Computed values

With HSE06 hybrid DFT, we obtain for PdBaSe (P213, cubic) a calculated electronic band gap of 1.16 eV.

With r2SCAN meta-GGA, we obtain for CdLi4Ge2TeSe6 (Cc, monoclinic) a density ρ of 4.16 g/cm³, a decomposition energy ΔEd (compound minus competing phases) of 2 meV/atom and an atomisation energy per atom of 3.19 eV/atom.

Calculations on the (001) surface of NdRuHgSi (P4/nmm) with r2SCAN meta-GGA yield an E_surf of 0.49 J/m^2.

Calculations on the (110) surface plane of Cu2NaO4 (I41/a, tetragonal) with r²SCAN+U+rVV10 yield an E_surf of 0.60 J/m^2.

With a search for surface states (r²SCAN+rVV10), we obtain for AlZn2Mg5SbTe7 (Pmm2, orthorhombic) a calculated energy range of the band gap covered by surface states of 0.09 eV, a calculated extent of occupied surface states into the band gap of 0.02 eV and a calculated in-gap extent of unoccupied surface states below the bulk CBM of 0.07 eV.

Calculations on TaLa3S7 (P63, hexagonal) with r2SCAN meta-GGA yield a magnetic moment per atom of 0.00 Bohr magnetons per atom.

With r2SCAN meta-GGA, we obtain for the (010) surface plane of RhY4Se3 (Cmmm, orthorhombic) a molecular N2 adsorption energy (DFT, r2SCAN) of -1.09 eV.

Calculations on CaTh(PO4)2 (Pmmn) with r2SCAN meta-GGA yield a density ρ of 4.90 g/cm³, a decomposition energy ΔEd (compound minus competing phases) of 7 meV/atom and an atomisation energy per atom of 6.34 eV/atom. In experiments on CaTh(PO4)2 (brabantite, monazite type, P21/c), the density is 5.28 g/cm³ (X-ray density, natural mineral heated to 900 C, X-ray diffraction).

Calculations on the (20-21) surface plane of YTbSb2 (P-3m1, trigonal) with r²SCAN+rVV10 yield an E_surf of 1.11 J/m^2.

Calculations on the (10-13) surface plane of WScCN (P63mc, hexagonal) with r2SCAN meta-GGA yield an E_surf of 2.74 J/m^2.

With r2SCAN meta-GGA, we obtain for Cr2CoB2 (P4/mbm) a magnetic moment per atom of 0.93 Bohr magnetons per atom.

Calculations on BiCsO3 (Fd-3m, cubic) with r²SCAN+rVV10 yield an average volume per atom of 18.0 Å³ per atom.